barium lutetium ruthenium oxide (Ba₂LuRuO₆) (No. 225) / PBE / calculated energy band gap 0.24 eV
SnPO₃F (No. 9) / HSE06 / calculated energy band gap 4.54 eV